{"formula": "AgY₃Zn₂", "sg": "P4/mmm", "xc": "PET-OMAD-S (machine-learned potential)", "shear modulus (Hill average) [GPa]": 28.38, "Young's modulus (Hill average) [GPa]": 73.95, "elastic constant C11 [GPa]": 85.46, "elastic constant C12 [GPa]": 50.93, "elastic constant C13 [GPa]": 50.62, "elastic constant C33 [GPa]": 86.61}
{"formula": "Al₅BaPd₂", "sg": "Immm", "case": "(010) surface, 7.3 Å film", "xc": "PET-MAD-S 1.6 (machine-learned potential)", "surface energy [J/m²]": 1.21}
{"formula": "Co₂NdP₂", "sg": "I4/mmm", "xc": "BEEF-vdW", "net moment [μB per atom]": 0.94}
{"formula": "Pd₄Pt₄Zn", "sg": "I4/mmm", "case": "(110) surface, 17.4 Å film", "xc": "DFT (r2SCAN)", "mean distance to the nearest neighbour [Å]": 2.697, "distance between the film's outermost nuclei [Å]": 15.52, "shortest distance between two atoms [Å]": 2.657}
{"formula": "MoSi2-type Al₂Os", "case": "(001) surface, 8.3 Å film", "xc": "TASK", "work function [eV]": 2.51}
{"formula": "Ga₂IrLaPt", "sg": "Cmme", "case": "Au on the Pt site (Au_Pt), 1 in 6", "xc": "DFT (PBEsol)", "lattice constant a [Å]": 6.096, "lattice constant b [Å]": 6.099, "lattice constant c [Å]": 10.16, "mean distance from the doped site to its 5 nearest neighbours [Å]": 2.585, "change in volume per atom [%]": 0.538}
{"formula": "TiIrGe", "sg": "P-6m2", "xc": "DFT (r2SCAN)", "lattice constant a [Å]": 4.252, "lattice constant c [Å]": 2.868}
{"formula": "CsBeF3", "sg": "P212121", "case": "(001) surface, 6.5 Å film", "xc": "DFT (r2SCAN)", "calculated smallest direct gap [eV]": 7.247}
{"formula": "tin(IV) sulfide (SnS₂)", "sg": "R3̄m", "xc": "r2SCAN+D3(BJ)", "lattice constant a [Å]": 3.660, "lattice constant c [Å]": 53.57, "expt.": "a = 3.647, c = 53.118 Å (18R)"}
{"formula": "AuCo₂Si₄", "sg": "R3̄m", "case": "Ge on the Si site (Ge_Si) (10-fold site), 1 in 16", "xc": "PET-OMat-S (machine-learned potential)", "substitution energy [eV]": 0.71}
{"formula": "ordered W₀.₅Mo₀.₅S₀.₅Se₁.₅", "sg": "Pmm2", "case": "Sb on the S site (Sb_S), 1 in 8", "xc": "HSE06+D3(BJ)", "substitution energy [eV]": 2.73}
{"formula": "Ba4Sr2Ca3", "sg": "C2/m", "xc": "DFT (PBEsol)", "remark": "without LO-TO splitting", "top optical phonon [cm⁻¹]": 124}
{"formula": "CHf₄N₃", "sg": "C2/m", "case": "neutral Hf-site vacancy (V_Hf) (site 4 of 4), 48-atom cell, from the pure elements", "xc": "WC", "remark": "doubtful: it includes the strain energy of another functional's geometry", "defect formation energy [eV]": 5.83}
{"formula": "CuTi₆Zn", "sg": "P4/mmm", "case": "neutral Ti antisite on the Cu site (Ti_Cu), 32-atom cell", "xc": "AM05", "density of states within about 0.4 eV of the Fermi level [states/eV per atom]": 1.359}
{"formula": "Sb₃Sc₂Y", "case": "(100)-oriented film, about 8 Å thick ({110} on the underlying cubic axes), with Er for the outermost Y", "xc": "DFT (PBEsol)", "net moment [μB per atom]": 0.21}
{"formula": "GaN₄PZn₂", "sg": "Pmn2₁", "xc": "PET-OMAD-S+D3(BJ) (machine-learned potential)", "shear modulus (Hill average) [GPa]": 98.89, "Young's modulus (Hill average) [GPa]": 253.7, "highest zone-centre vibration of the computed cell [cm⁻¹]": 919.5, "Poisson's ratio (Hill average)": 0.283, "longitudinal speed of sound in a polycrystal [km/s]": 7.545, "transverse speed of sound in a polycrystal [km/s]": 4.151}
{"formula": "AlBaGa", "sg": "P4/nmm", "xc": "hybrid DFT (HSE06)", "remark": "doubtful: it includes the strain energy of another functional's geometry", "energy of formation [eV per atom]": -0.44}
{"formula": "In₅Rh", "sg": "I4/mcm", "case": "Pb on the In site (Pb_In) (10-fold site), 1 in 20", "xc": "DFT (r2SCAN)", "remark": "doubtful", "density of states within about 0.4 eV of the Fermi level [states/eV per atom]": 0.378}
{"formula": "PdRh", "sg": "P3̄m1", "xc": "DFT (r2SCAN)", "density of states within about 0.2 eV of the Fermi level [states/eV per atom]": 1.858, "mean Fermi velocity [10⁵ m/s]": 2.708}
{"formula": "CaMg2AsSb", "sg": "P3m1", "xc": "hybrid DFT (HSE06)", "calculated widest gap near the Fermi level [eV]": 1.565, "calculated gap between filled and empty levels [eV]": 1.565}
{"formula": "LaFeAl2O6", "sg": "R3", "case": "neutral Al vacancy (site 2 of 2), 40-atom cell", "xc": "DFT (r2SCAN)", "remark": "not the ground state", "mean outward shift of the defect site's first shell of neighbours [Å]": 0.169, "largest shift of a host atom [Å]": 0.336}
{"formula": "FLa₂NSe", "sg": "C2/m", "case": "(110) surface, 3.8 Å film", "xc": "hybrid DFT (HSE06)", "remark": "doubtful: the cells may differ in a second way, such as a distortion that only some of them made, so their differences needn't come from the stated change", "calculated smallest direct gap [eV]": 2.447}
{"formula": "CuKTe", "sg": "P6₃/mmc", "case": "(112̄0) surface, 4.4 Å film", "xc": "hybrid DFT (HSE06)", "mean distance to the nearest neighbour [Å]": 2.685, "distance between the film's outermost nuclei [Å]": 2.812, "shortest distance between two atoms [Å]": 2.439}
{"formula": "Sr4RhAg2", "sg": "C2/m", "case": "(110) surface, 8.8 Å film", "xc": "SOGGA", "density of states within about 0.2 eV of the Fermi level [states/eV per atom]": 0.686}
{"formula": "GaNi₂Sc₄Zn", "sg": "R3̄m", "xc": "DFT (PBEsol)", "energy of formation [eV per atom]": -0.49}
{"formula": "AgCo", "sg": "P3m1", "case": "(112̄0) surface, 8.1 Å film", "xc": "DFT (PBEsol)", "surface energy [J/m²]": 1.44}
{"formula": "BBaPd₄", "sg": "Pnma", "xc": "r2SCAN+SOC", "density of states within about 0.4 eV of the Fermi level [states/eV per atom]": 0.280}
{"formula": "TiMo2Se2Te4", "sg": "P3m1", "case": "neutral Mo vacancy (site 2 of 2), 36-atom cell, from the pure elements", "xc": "MS0", "remark": "doubtful: it includes the strain energy of another functional's geometry", "defect formation energy [eV]": 3.21}
{"formula": "Ag₃Mg₂PdZn₂", "sg": "Fmmm", "xc": "DFT (r2SCAN)", "remark": "doubtful: the cell and its end members may not have kept one structure", "energy of mixing from MgAg2Zn and MgPd2Zn in the P4/mmm structure [meV/atom]": 15.16}
{"formula": "Co₅FePd₂", "sg": "P3m1", "xc": "DFT (r2SCAN)", "volume [Å³ per atom]": 12.1}
{"formula": "AuPtRhTi", "sg": "I4̄m2", "xc": "vdW-DF-cx", "density of states within about 0.4 eV of the Fermi level [states/eV per atom]": 0.627}
{"formula": "MgRuCoSi", "sg": "F-43m", "case": "neutral Ru-on-Co antisite, 32-atom cell, from the pure elements", "xc": "hybrid DFT (HSE06)", "remark": "doubtful: it includes the strain energy of another functional's geometry", "defect formation energy [eV]": -0.43}